Calculated properties

compound  case  method  remark  ⁶⁹Ga principal hyperfine coupling constant (smallest in magnitude) [MHz]  middle principal value of A(⁶⁹Ga) by magnitude [MHz]  largest-magnitude principal value of the ⁶⁹Ga hyperfine tensor [MHz]
GaN  manganese-fluorine pair (Mn_Ga–F_i), charge -1, spin 2, about Cs symmetry, nucleus: Ga with 4 N at 1.94 to 1.95 Å, 3.19 Å from the atom with the most spin, mean of 2 alike  HSE06 hybrid DFT  the isotropic part lacks core polarization  15.2  15.5  18.5
monoclinic Ga2O3  beryllium-germanium pair (Be_Ga–Ge_Ga), charge +1, spin 1/2, on the Ga site with 4 O at a mean 1.84 Å and the Ga site with 4 O at a mean 1.84 Å, about C1 symmetry, nucleus: Ga with 4 O at 1.84 to 1.87 Å, 3.35 Å from the atom with the most spin  HSE06 hybrid DFT  the isotropic part lacks core polarization  -3.07  -4.15  -4.41